Simulation summary

Task: estimate the PBE result for scandium nickel aluminum silicide (Sc3NiAl3Si2) (P-62m, hexagonal).
Answer: atomic volume 16.6 Å³/atom